Calculated properties

Sn3S4Se2 (Cm) / PBE+D3(BJ) / energy measured from that of the C2/m ordering with an unlike-pair fraction of 39% 1.209 meV/atom